Computed values

Hf4C3S (space group No. 166), point defect C_S^0, 32-atom cell, from the pure elements
functional: DFT-PBEsol
defect formation energy: 2.32 eV

Hf6ZrN7 (space group No. 12), point defect Zr_Hf^0 (site 3 of 3), 42-atom cell
functional: DFT (r2SCAN)
density of states within about 0.4 eV of the Fermi level: 0.302 states/eV per atom